First-principles data

## W4Ir3RhCo2 (space group C2)
GGA-PBEsol results
remark: doubtful
N(E) within ~0.2 eV of E_F: 0.894 states/eV per atom

## monoclinic aluminum niobate (space group C2/m), applied [100]–[010] shear of +1.5%
GGA-PBEsol results
calculated direct band gap: 3.833 eV